Simulation summary

* Sn3GeO8 (No. 47), +2.25% shear strain between [001] and [010]: DFT-PBE average nearest-neighbor distance 2.023 Å, d_min(Sn–first shell) 2.046 Å, maximum first-shell bond length around tin 2.151 Å
* In3PSb2 (I4/mmm), +1.6% uniaxial strain along [100], other dimensions held: DFT-PBE calculated energy gap 0.00 eV